Calculated properties

## Y2ScAlN4 (C2/m), Ti substituting for Y, 1 in 8
HSE06 hybrid DFT results
calculated largest gap near E_F: 1.315 eV
calculated HOMO-LUMO gap: 0.000 eV

## CdI2, S substituting for I in a sheet, 1 in 24
HSE06 hybrid DFT results
calculated largest gap near E_F: 2.195 eV
calculated HOMO-LUMO gap: 1.246 eV
total spin magnetic moment of the cell: 1 μ_B
maximum site-projected spin moment: 0.484 μ_B

## Te₄O₉ (R3̄), As-for-Te substitution (6-fold site), 1 in 8
DFT-LDA results
calculated largest gap near E_F: 2.158 eV
calculated HOMO-LUMO gap: 0.000 eV

## SrAg₂SnS₃Se (P1), neutral vacant Ag site (site 2 of 2), 32-atom cell
PBEsol+D3 results
calculated largest gap near E_F: 0.396 eV
calculated HOMO-LUMO gap: 0.000 eV

## Y₃Sc₅N₈ (C2/m), neutral vacant Sc site (site 1 of 3), 32-atom cell
r²SCAN+D3(BJ)-ATM results
remark: doubtful: the moment doesn't fit the electron count, so bands are partly filled on this k-mesh
calculated largest gap near E_F: 0.561 eV
calculated HOMO-LUMO gap: 0.000 eV

## In2Ge2O7 (Fd-3m), Co substituting for In, 1 in 8
HISS results
calculated largest gap near E_F: 2.225 eV
calculated HOMO-LUMO gap: 2.225 eV
total spin magnetic moment of the cell: 4 μ_B
maximum site-projected spin moment: 3.232 μ_B
measured: undoped In2Ge2O7 (C2/m): band gap = 4.43 eV

## CaH₂CdO₂Cl₂ (P3m1), neutral Ca on the Cd site, 32-atom cell
sX-LDA results
calculated largest gap near E_F: 4.708 eV
calculated HOMO-LUMO gap: 4.708 eV

## chalcopyrite ZnSiP₂ (I4̄2d), Ca-for-Zn substitution, 1 in 8
GW (G₀W₀@r²SCAN) results
calculated largest gap near E_F: 1.920 eV
calculated HOMO-LUMO gap: 1.920 eV
measured: ZnSiP2 (chalcopyrite, I-42d): band gap = 2.13 eV (300 K, pseudodirect, undoped)

## CdSe (Fm3̄m)
AK13 results
calculated largest gap near E_F: 0.366 eV
calculated HOMO-LUMO gap: 0.366 eV
measured: CdSe (hexagonal, P63mc): band gap = 1.8 eV

## Cd₂ZnS₃ (Cm)
DD-RSH-CAM results
calculated largest gap near E_F: 3.040 eV
calculated HOMO-LUMO gap: 3.040 eV

## CdHgZnS₃ (P2₁), Ag-for-Hg substitution, 1 in 6
SG4 results
calculated largest gap near E_F: 0.782 eV
calculated HOMO-LUMO gap: 0.000 eV

## AsP, Ge substituting for As in a sheet, 25% Ge
HSEsol results
remark: doubtful
calculated largest gap near E_F: 0.799 eV
total spin magnetic moment of the cell: 0.500 μ_B
maximum site-projected spin moment: 0.119 μ_B

## CaZrSi2O7 (C2), Sb substituting for Si, 1 in 6
HSE06 hybrid DFT results
calculated largest gap near E_F: 2.310 eV
calculated HOMO-LUMO gap: 1.875 eV
total spin magnetic moment of the cell: 1 μ_B
maximum site-projected spin moment: 0.231 μ_B

## Cd₅Hg₃Se₆Te₂ (P1), neutral vacant Hg site (next to 4 Se), 32-atom cell
HSE06 hybrid DFT results
calculated largest gap near E_F: 0.968 eV
calculated HOMO-LUMO gap: 0.000 eV

## Cs2NaInBr6 (Fm-3m)
DFT (PBEsol) results
calculated largest gap near E_F: 1.866 eV
calculated HOMO-LUMO gap: 1.866 eV

## Ti₂Pd₂InSb (Fdd2), Ge-for-In substitution, 1 in 4
r²SCAN+D3(BJ)-ATM results
calculated largest gap near E_F: 0.540 eV
calculated HOMO-LUMO gap: 0.000 eV

## delafossite CuAlO₂ (R3̄m), As-for-Al substitution, 1 in 7
r2SCAN meta-GGA results
calculated largest gap near E_F: 2.427 eV
calculated HOMO-LUMO gap: 2.427 eV

## Cd₅ZnS₆ (P31m), N-for-S substitution (site 1 of 3), 1 in 18
DD-r²SCANH results
calculated largest gap near E_F: 1.565 eV

## Rb₂TeCl₂Br₄ (I4/m)
DFT (PBEsol) results
calculated largest gap near E_F: 1.941 eV
calculated HOMO-LUMO gap: 1.941 eV

## InGaAl5P7 (R3m)
HSE06 hybrid DFT results
calculated largest gap near E_F: 1.786 eV
calculated HOMO-LUMO gap: 1.786 eV

## BaCaHf2O6 (Imm2), neutral O vacancy (site 3 of 3), 30-atom cell
N12-SX results
calculated largest gap near E_F: 3.590 eV
calculated HOMO-LUMO gap: 2.076 eV

## Ca₂Al₂O₅ (Ima2), In-for-Al substitution (4-fold site), 1 in 8
DFT (PBEsol) results
calculated largest gap near E_F: 2.767 eV
calculated HOMO-LUMO gap: 2.767 eV

## MgHgZnS₃ (P3m1), neutral vacant Zn site (site 2 of 2), 48-atom cell
HISS results
calculated largest gap near E_F: 2.047 eV
calculated HOMO-LUMO gap: 0.000 eV
total spin magnetic moment of the cell: 2 μ_B
maximum site-projected spin moment: 0.374 μ_B

## GaAl₂P₃ (P6₃mc), As-for-P substitution (next to 4 Al), 1 in 18
MN12-SX results
calculated largest gap near E_F: 2.180 eV
calculated HOMO-LUMO gap: 2.180 eV

## NaBa₃TaO₆ (R3̄c)
HSEsol results
calculated largest gap near E_F: 4.920 eV
calculated HOMO-LUMO gap: 4.920 eV

## Na3AuO2 (P42/mnm), Mg substituting for Au, 1 in 8
r²SCANh results
calculated largest gap near E_F: 1.366 eV
calculated HOMO-LUMO gap: 0.876 eV
total spin magnetic moment of the cell: 1 μ_B
maximum site-projected spin moment: 0.041 μ_B

## ordered InP₀.₅As₀.₅ (Pmm2)
r2SCAN meta-GGA results
calculated largest gap near E_F: 0.484 eV
calculated HOMO-LUMO gap: 0.484 eV

## KNaHgTe2 (I-4m2), neutral K vacancy, 25-atom cell
HSE06 hybrid DFT results
calculated largest gap near E_F: 0.926 eV
calculated HOMO-LUMO gap: 0.000 eV

## Cd₅B₃O₉Cl (Cm), neutral Cd self-interstitial, 36-atom cell
DFT (PBEsol) results
calculated largest gap near E_F: 1.253 eV
calculated HOMO-LUMO gap: 1.253 eV

## zircon-type ZrSiO₄, vanadium-for-Zr substitution, 1 in 8
HSE06 hybrid DFT results
calculated largest gap near E_F: 3.551 eV
calculated HOMO-LUMO gap: 3.551 eV
total spin magnetic moment of the cell: 1 μ_B
maximum site-projected spin moment: 0.963 μ_B
measured: undoped ZrSiO4 (body-centred tetragonal, I41/amd): band gap = 6.5 eV (approximate experimental value)

## In6GaP6Sb (Cm)
SCAN0 results
remark: doubtful: the run may have ended in a false, metastable or unconverged electronic or spin state
calculated largest gap near E_F: 0.946 eV
calculated HOMO-LUMO gap: 0.946 eV

## 3C-SiC (F4̄3m), Pt-for-Si substitution, 1 in 16
optB88-vdW results
calculated largest gap near E_F: 1.241 eV
calculated HOMO-LUMO gap: 0.000 eV
measured: undoped SiC (3C, F-43m): band gap = 2.4 eV (indirect, low temperature)